Simulation summary

compound & case & method & remark & result \\
\hline
diamond-cubic germanium & defect pair of a F interstitial defect and an O interstitial defect, at the measured lattice, charge +1, Cs symmetry, local vibrational mode: the highest of 4, an asymmetric Ge-O-Ge stretch & r²SCAN & - & harmonic ¹⁶O → ¹⁸O isotope shift for the defect O atom -39.0 cm^-1 \\
bare W(110) & band of the W-O stretch of O bonded to C and W (mixed with the symmetric W-C stretch of C bonded to Mo, O and three W; 2 modes per cell) at the reacting site after the step Mo(CO)6 → Mo(CO)5* + CO*, 1.1 nm² cell & r2SCAN+rVV10 & the product may have lower forms & mean length of the bonds involved in the stretch 2.072 Å; Cartesian interatomic force constant along the bond 8.6 eV/Å²; band composition (share of the assigned motion) 33 % \\
free-standing (001) slab of monoclinic (P21/c) HfO$_{2}$ with 6 cation layers & 2×1 supercell, non-passivated, 1 Al_Hf and 1 F_O in each 53 Å² cell, dopants placed in the second cation layer & r2SCAN+rVV10 & not checked against measurements & site-averaged aluminum effective coordination number 5.0; mean aluminum bond length ⟨d⟩ 1.895 Å; average Bader charge on the aluminum atoms 2.52 e; ⟨N$_{cat}$⟩ of F 2; mean fluorine bond length ⟨d⟩ 2.240 Å; average Bader charge on the fluorine atoms -0.82 e \\
SiH3N(CH3)2 adsorbed on Si-terminated CoSi2(111) precovered with 1.8 PF3 per nm² & 1.12 nm² cell & r2SCAN+rVV10//rev-vdW-DF2 & the same calculation in rev-vdW-DF2 missed its lab check on clean surfaces & adsorbate binding energy (negative = attractive) -0.92 eV; ΔE$_{ads}$ relative to the clean surface (positive = weaker adsorption) 0.22 eV \\
pristine surface of amorphous HfO$_{2}$ & C atom (in C2H3O2; bonded to 3 H and C) of reacted acetic acid (split into C2H3O2 (on Hf) and H (on O)), coverage = 0.84/nm2 & PBEsol ΔSCF on r2SCAN+rVV10 geometries & its lab check passed, but had no case like this; one small patch, and a learned potential made the glass; other products may be lower & C 1s core-level binding energy (CLBE, from the surface's pre-adsorption vacuum level, aligned to one measured peak) 290.53 eV \\
AlI$_{2}$ on Al/Cu-terminated η2-CuAl(001) (axis setting b < c < a) & - & rev-vdW-DF2 & this method missed its lab check; some starts fell apart, so it may be short-lived & formation energy E$_{f}$ with respect to solid aluminum and gaseous HI and H$_{2}$ -3.40 eV \\
TiO$_{2}$(001) (anatase, hydroxylated, terminal OH at 4.7 nm⁻²) & C atom (bonded to H and 2 N; C-N 1.33 Å) of intact adsorbed 1,2,4-triazole, coverage = 0.78/nm2 & PBEsol ΔSCF on r2SCAN+rVV10 geometries & the real surface's full reconstruction is left out & C 1s core-level binding energy (CLBE, from the surface's pre-adsorption vacuum level, aligned to one measured peak) 292.29 eV \\
rearranged bare C54-TiSi$_{2}$(001) carrying 5.1 adsorbed Br per nm² & reaction HBr(g) → Br(surface) + 1/2 H2(g), lateral cell area of 1.57 nm² & RPBE//r2SCAN+rVV10 & not checked against measurements; a rebuilt layer, which a real surface needn't reach & coverage-averaged reaction energy, 0 → this coverage -1.49 eV \\